ordered Ge0.5Si2.5N4 (space group No. 82) (under biaxial strain of +3% in the (001) plane) was studied in GFN1-xTB (tight binding) (remark: doubtful), where its electron band mass equals 1.07 m_e.
MgTi2O5 (space group Pmmn) was studied in r2SCAN+rVV10 (remark: doubtful: it includes the strain energy of another functional's geometry), where its ΔE relative to Cmcm equals 186.9 meV per atom.
Within GGA-PBEsol, TlPbI2Br (space group No. 123) (under an applied pressure of 3 GPa) is found to have a V/N of 40 A^3/atom.
Within GGA-PBE, HfSnNO (space group No. 160) is found to have a V/N of 16 A^3/atom.